Computed values

At the HISS level, the (110) TaMn2Si surface in Fm-3m (6.2 Å thick) shows a DOS within ~0.2 eV of E_F of 0.278 states/eV per atom, a DOS spin polarization near E_F of -58.30 % and a largest single-site spin moment (m_max) of 3.604 μB. According to r2SCAN-L, a neutral Sn-on-Sb antisite in MnSnSb2O8 in Cmmm (24-site supercell) (remark: not the ground state) has a DOS within ~0.4 eV of E_F of 0.144 states/eV per atom, a DOS spin polarization near E_F of 89.03 %, a net magnetic moment of the simulation cell (spin only) of 8.891 μB and a largest single-site spin moment (m_max) of 4.239 μB.